First-principles data

Within vdW-DF-cx, Br3 I1 in P$\bar{1}$ is found to have a m$_{h}$* (harmonic average over directions) of 2.187 m_e.
Y$_{3}$GaO$_{6}$ (yttrium gallium oxide) in R3 was studied in r²SCAN (remark: doubtful), where its m$_{h}$* (harmonic average over directions) equals 2.750 m_e.
Within r²SCAN, Ruddlesden-Popper Sr$_{2}$SnO$_{4}$ in I4/mmm is found to have a m$_{h}$* (harmonic average over directions) of 1.385 m_e.
Within WC, Cl4 F2 K2 S1 in I4/mmm (with the lattice vectors of K$_{2}$SeF$_{2}$Cl$_{4}$) is found to have a m$_{h}$* (harmonic average over directions) of 2.004 m_e.
Within AK13, Al1 Ga4 N1 P4 in P1 (-1.6% equibiaxial strain in (001)) is found to have a m$_{h}$* (harmonic average over directions) of 0.449 m_e.
Within LDA+U, Zn$_{3}$CrO$_{6}$ (zinc chromium oxide) in R3 is found to have a m$_{h}$* (harmonic average over directions) of 0.812 m_e.
BaAs in P-6m2 was studied in r²SCAN (remark: doubtful), where its m$_{h}$* (harmonic average over directions) equals 0.971 m_e.
Au1 Cs5 O2 Te1 in P4/mmm was studied in MVS (remark: doubtful), where its m$_{h}$* (harmonic average over directions) equals 1.918 m_e.
Al4 As3 In1 P2 in I$\bar{4}$m2 was studied in r²SCAN+SOC, where its m$_{h}$* (harmonic average over directions) equals 0.298 m_e.
C$_{2}$H$_{9}$N$_{4}$Te$_{4}$P in Cc (at p = 2.5 GPa) was studied in rVV10, where its m$_{h}$* (harmonic average over directions) equals 0.686 m_e.
Cd4 Hg1 Se2 Te3 in R3m was studied in r²SCAN, where its m$_{h}$* (harmonic average over directions) equals 0.135 m_e.
Within GLLB-SC, O3-NaCoO$_{2}$ (-1% uniaxial strain parallel to [1$\bar{1}$00]) (remark: doubtful) is found to have a m$_{h}$* (harmonic average over directions) of 3.681 m_e.
Within LDA, Ca2AlSbO6 in Fm-3m is found to have a m$_{h}$* (harmonic average over directions) of 0.919 m_e.
Cl2 O1 Zn2 in Fddd (+0.5% uniaxial strain parallel to [001]) was studied in LDA, where its m$_{h}$* (harmonic average over directions) equals 1.481 m_e.
Rb3BiAs6Se12 in P-3 was studied in GGA-PBEsol, where its m$_{h}$* (harmonic average over directions) equals 1.190 m_e.
Cl1 N3 in Cmc2$_{1}$ (at p = 2 GPa) was studied in r²SCAN, where its m$_{h}$* (harmonic average over directions) equals 5.956 m_e.